Q: What does ωB97M-V//ωB97X-D3(BJ) give for gaseous Hf(NMe2)3(OEt) (name: tris(dimethylamido)(ethoxo)hafnium)?
A: The N(2p) character of the hole left by vertical ionisation is 70 %, the H(1s) character of the hole left by vertical ionisation is 18 %, the Hf(5d) character of the hole left by vertical ionisation is 6 % and the √⟨r²⟩ of the orbital emptied upon vertical ionization is 1.7 angstrom.

Task: estimate the r²SCAN result for a V_O + NH complex near the a-SiO2/a-InGaZnO4 interface (1.3 Å into the a-InGaZnO4 from interface 1) (remark: one site in one model; one charge is only metastable; the glass itself may hold the carrier; the passivant doesn't stay bonded at the defect; includes a wider rearrangement of the stack; an unsure charge correction; the same calculation in HSE06 missed its lab check).
Answer: Et − Ev (+4/+3), a-InGaZnO4 -0.60 eV

Task: estimate the transition-state theory on rev-vdW-DF2//r2SCAN+rVV10 result for the reaction Hf(NO3)4 → HfN4O12* (with its ring open) at a full inhibitor layer of acetylacetone (enol) (bound by Hacac → C5H7O2* + ½ H2; 2.5 per nm²) on clean Ru(0001) (surface cell area 1.57 nm², p = 10 Pa) (remark: not checked against measurements; from a constrained structure, not a true saddle; the adsorbed precursor is ionized, so this holds only at about one per cell; the inhibitors move aside, over an unknown barrier; the rate leaves out the wait in a deeper state, so may be far too fast; the top may be a constrained point on the way into the layer; with estimated vibrations).
Answer: log₁₀ of the net reaction rate per surface site (s⁻¹) at 150 °C, side reactions ignored -2.5, log₁₀ of the net reaction rate per surface site (s⁻¹) at 250 °C, side reactions ignored -2.4 and log₁₀ of the net reaction rate per surface site (s⁻¹) at 350 °C, side reactions ignored -2.3

Q: What does ωB97M-V/SMD//B3LYP-D4 give for the aqueous cleavage of the Sc-N bond of Sc(OH)2(H2O)-NHSc(OH)2(H2O) (a cluster model of ScN) by H2O2 (keeping its O-O bond) (microsolvated by 3 extra waters, 1 mol/L etchant, metal binds the entering ligand first) (remark: this method missed its lab check; includes the metal's uptake of water; the metal may hold too few waters; forms with a further bridge, which can be much lower, were left out)?
A: The G(reactant complex) − G(separated reactants) at 25 °C is -46.1 kJ/mol, the Gibbs free energy of the first transition state (Sc-O bond formation) relative to the separated reactants at 25 °C is -40.7 kJ/mol, the Gibbs energy change at 25 °C from the separated reactants to the first intermediate (bond uncleaved, metal bearing a new group other than water) is -61.2 kJ/mol, the TS2 free energy referenced to the free reactants (H-transfer step, T = 25 °C) is -57.8 kJ/mol, the second-intermediate free energy referenced to the free reactants (bond not yet broken, entering group other than water bonded to the metal, 25 °C) is -71.0 kJ/mol and the G(TS3, Sc-N breaking + H transfer) − G(separated reactants) at 25 °C is -12.4 kJ/mol.

Task: estimate the ωB97M-V//ωB97X-D3(BJ) result for the fragmentation of gaseous IrCl3(OH) into IrCl3 and OH⁻ upon electron capture (remark: not checked against measurements).
Answer: 0 K thermochemical limit for the reaction 0.68 eV

Q: What does ωB97X-D3(BJ) give for the transition state of the gas-phase abstraction GeCl2 + H → GeCl + HCl (doublet path)?
A: The Ge···Cl separation in the bond undergoing cleavage is 2.50 angstrom, the Mayer bond order of the breaking Ge–Cl bond is 0.59, the H···Cl separation in the nascent bond is 1.60 angstrom and the MBO(H···Cl) for the bond being formed is 0.46.

Task: estimate the r²SCAN result for interstitial C in zinc-blende CdS (F-43m).
Answer: C–S nearest-neighbour bond length for charge +4 1.71 angstrom, C–S nearest-neighbour bond length for charge +3 1.75 angstrom and C–S nearest-neighbour bond length for charge +1 1.60 angstrom

Q: What does optB88-vdW//rev-vdW-DF2 give for C2H5 adsorbed on Al/Ir-terminated IrAl(110) (in-plane cell area 1.02 nm²) (remark: not checked against measurements)?
A: The average formation energy per adsorbate at a coverage of 6.8 nm⁻², relative to gas-phase CH4 and H2 is 1.24 eV, the average formation energy per adsorbate at a coverage of 7.8 nm⁻², relative to gas-phase CH4 and H2 is 1.40 eV and the average formation energy per adsorbate at a coverage of 8.8 nm⁻², relative to gas-phase CH4 and H2 is 1.73 eV.

Task: estimate the PBEsol on rescaled r2SCAN geometries result for a free-standing [110] NW (diameter 0.47 nm) of molybdenum disilicide (I4/mmm, tetragonal) (6-atom Mo2Si4 repeat unit) (remark: this method missed its lab check on elements' work functions; partly reconstructed from the ideal cut).
Answer: electron work function 4.49 eV

Task: estimate the transition-state theory on rev-vdW-DF2//r2SCAN+rVV10 result for the reaction AcOH → C2H3O2* + H* (AcOH = acetic acid) on AlN(0001), with NH2 on three in four of the top Al atoms and NH3 on the rest (1.00 nm² cell, gas at 10 Pa) (remark: this method missed its lab check on sticking probabilities; the polar slab has an unscreened field; the product can fall back, so it assumes a further step that takes 1 s).
Answer: log₁₀ of the net reaction rate per surface site (s⁻¹) at 150 °C, side reactions ignored -4.7, log₁₀ of the net reaction rate per surface site (s⁻¹) at 250 °C, side reactions ignored -6.3, log₁₀ of the net reaction rate per surface site (s⁻¹) at 350 °C, side reactions ignored -7.4 and log₁₀ of the net reaction rate per surface site (s⁻¹) at 450 °C, side reactions ignored -8.1

Task: estimate the rev-vdW-DF2//r2SCAN+rVV10 result for the reaction BH* → B* + H* (decomposition of an adsorbed fragment; the group's H moves to a surface Ge atom that is bonded to its site) bridging neighbouring atoms of two dimers in one row (Si and Si) on otherwise clean Si0.5Ge0.5(001)-2×1, strained to the lattice of Si (−2.0%) (2.36 nm² cell) (remark: r2SCAN+rVV10 missed its lab check on barriers; one random arrangement of the alloy; the reference surface relaxed to a lower form; the surface rearranged as it relaxed).
Answer: activation energy 1.95 eV and reverse activation barrier Ea(rev) 1.25 eV

Task: estimate the PBE0-D3(BJ)//ωB97X-D3(BJ) result for gaseous MoCp(OH) (name: (cyclopentadienyl)(hydroxo)molybdenum) (remark: the singlet is spin-contaminated, so the true gap is probably about twice this).
Answer: singlet energy relative to the triplet (without ZPE) 0.24 eV

Q: What does r2SCAN ΔSCF on r2SCAN+rVV10 geometries give for a surface O atom (bonded to Ga and In, and to Si of the adsorbate; 0.1 Å below the adsorbate-free surface's top heavy atom) beside intact adsorbed SiH3(NMe2) on bare, unpassivated amorphous InGaZnO4 (at a coverage of 0.86/nm²) (remark: its lab check passed, but had no case like this; one small patch, and a learned potential made the glass; at best metastable, as a reacted form is lower)?
A: The BE(O 1s) relative to E_vac of the surface prior to adsorption (single-line experimental calibration) is 536.86 eV, the O 1s chemical shift referenced to the substrate's own O 1s line is 0.83 eV, the O 1s XPS shift due to initial-state effects, measured from the substrate's own peak is 0.42 eV and the final-state component of the O 1s CLS (referenced to the substrate line) is 0.41 eV.

Task: estimate the transition-state theory on optB88-vdW//r2SCAN+rVV10 result for the reaction O-H* + MoO2Cl2 → O-MoO2Cl* + HCl at a full inhibitor layer of aniline (bound by aniline + OH* → C6H6N* + H2O; 4.2 per nm²) on a-HfO2 slab with 6.7 surface OH per nm² (surface cell area 1.19 nm², p = 10 Pa) (remark: not checked against measurements; an unconfirmed saddle; one patch of a glass that a learned potential made; with estimated vibrations).
Answer: Arrhenius parameter Ea for the rate constant from the adsorbed state at 400 °C 0.53 eV, log10 of the first-order rate constant for reaction of the adsorbed species, in s⁻¹, at 400 °C 6.7 and decadic logarithm of the reaction probability per incident molecule at 400 °C -6.5

Q: What does r2SCAN+rVV10 on rescaled rev-vdW-DF2 geometries give for In in place of one Ni atom 0.2 Å below the Al/Ni-terminated NiAl(110) surface (In relaxes off the site) (remark: the same calculation in rev-vdW-DF2 missed its lab check on pure metals)?
A: The E_sub (In from InH3(g) − 3/2 H2(g), Ni to FM bulk Ni) is -1.81 eV and the E_segr from a like site at 4.2 Å depth to this site (negative if exothermic) is -3.08 eV.

Task: estimate the r2SCAN+rVV10 result for an unsupported 5-cation-layer Hf0.5Zr0.5O2 (111) slab cleaved from the centrosymmetric orthorhombic Pbcn phase (hkl relative to a 4.9 Å × 5.7 Å × 5.2 Å cell, alternating Hf and Zr cation planes, unpassivated) (remark: not checked against measurements).
Answer: ΔE_bulk of the parent phase relative to the m-phase (P21/c) 131.9 meV per cation